Calculated properties

At the r²SCAN+U level, tetragonal Mg30FeNbO32 (space group P4/mmm, No. 123) shows an electron effective mass mn* (density of states) of 11 m₀, an effective density of states in the conduction band at 300 K of 8.6e+20 cm^-3, a gap to the next-higher conduction band in the same spin channel of 0.10 eV, a separation between the spin-up and spin-down conduction band minima of 0.21 eV, a hole density-of-states effective mass of 21 m₀ and an effective DOS Nv (T = 300 K) of 2.4e+21 cm^-3.